Compound & Symmetry & Case & Method & Remark & Theoretical band gap [eV] \\
\hline
TaAl2F8 & C2/m & - & r2SCAN+rVV10 & doubtful: a missing or small moment may come from starting with too little spin, or none & 0.00 \\
Ca1 Ge4 O9 & No. 5 & -1% biaxial strain in the (010) plane & DFT-r2SCAN & - & 4.06 \\
Al3 As3 In2 P2 & No. 160 & - & DFT (LDA) & - & 1.15 \\
Ca1 F6 Lu1 Na1 & No. 143 & - & DFT-HSE06 & - & 9.80 \\
Nb1 S3 Te1 Ti1 & No. 156 & - & optB88-vdW & - & 0.00 \\
As2 Ba3 Cd3 H3 Sb1 & No. 146 & - & PBEsol+D3(BJ) & - & 0.94 \\
As1 Ge4 P3 & No. 107 & - & DFT-r2SCAN & - & 0.00 \\
As2 In6 P3 Sb1 & No. 115 & - & DFT-HSE06 & - & 0.60 \\